DFT results

crystal, case, theory, remark, 0 K thermochemical threshold energy [eV]
the gas-phase dissociative electron attachment e⁻ + WFCl5 → WCl5 + F⁻, -, r2SCAN-D4//ωB97X-D3(BJ), not checked against measurements, 0.86
the gas-phase dissociative electron attachment e⁻ + NHiPr → NiPr⁻ + H, parent molecule: isopropylaminyl radical, PBE0-D3(BJ)//ωB97X-D3(BJ), not checked against measurements, 3.33
the gas-phase ion-pair formation e⁻ + GaH2Et → GaH2⁻ + C2H5⁺ + e⁻, -, B2GP-PLYP-D3(BJ)//ωB97X-D3(BJ), not checked against measurements, 10.00
electron-induced dipolar dissociation of gaseous CF3OO into CF3⁺ and O2⁻, parent molecule: trifluoromethylperoxyl radical, B2GP-PLYP-D3(BJ)//ωB97X-D3(BJ), not checked against measurements, 10.18
gas-phase ion-pair formation e⁻ + SnH(OMe)3 → Sn(OMe)3⁺ + H⁻ + e⁻, -, ωB97M-V//ωB97X-D3(BJ), not checked against measurements, 9.86
dissociative attachment process e + CF3OCF3 → F + CF3OCF2⁻ in the gas phase, parent molecule: bis(trifluoromethyl) ether, B2GP-PLYP-D3(BJ)//ωB97X-D3(BJ), not checked against measurements, 3.11
gas-phase dissociative electron attachment e⁻ + C6H6 → Ph + H⁻, parent molecule: benzene, ωB97M-V//ωB97X-D3(BJ), not checked against measurements, 4.07
gas-phase dissociative ionization e⁻ + C6H5I → C6H4I (SMILES Ic1[c]cccc1) + H⁺ + 2 e⁻, parent molecule: iodobenzene, CCSD(T)//ωB97X-D3(BJ), -, 18.42
the gas-phase dissociative electron attachment e⁻ + Si(CH2Ph)F3 → Si(CH2Ph)F2 + F⁻, -, B2GP-PLYP-D3(BJ)//ωB97X-D3(BJ), not checked against measurements, 3.59
gas-phase dissociative ionization e⁻ + W(NtBu)(NMe2)2 → W(NtBu)(NMe2) + NMe2⁺ + 2 e⁻, -, B2GP-PLYP-D3(BJ)//ωB97X-D3(BJ), "not checked against measurements; a ground state's spin is unsure; the ion is taken intact, though it has a lower isomer", 13.20
reaction C2F5COF(g) + e⁻ → C2F5⁺(g) + FCO(g) + 2e⁻, parent molecule: pentafluoropropionyl fluoride, ωB97M-V//ωB97X-D3(BJ), -, 12.88
dissociative electron attachment to gas-phase GaF2 yielding F⁻ and GaF, -, ωB97M-V//ωB97X-D3(BJ), not checked against measurements, -0.52
gas-phase dissociative attachment (e + MoO2(NH2) → NH2⁻ + MoO2), -, PBE0-D3(BJ)//ωB97X-D3(BJ), not checked against measurements, 3.59
dissociative electron attachment to gas-phase SnF(OH) yielding F⁻ and Sn(OH), -, CCSD(T)//ωB97X-D3(BJ), not checked against measurements, 2.00
gas-phase dissociative ionization e⁻ + MgCl(OiPr) → Mg(OiPr) + Cl⁺ + 2 e⁻, -, ωB97M-V//ωB97X-D3(BJ), not checked against measurements, 17.85
gas-phase dissociative ionization e⁻ + TiMe4 → TiMe3⁺ + CH3 + 2 e⁻, -, PBE0-D3(BJ)//ωB97X-D3(BJ), not checked against measurements, 9.51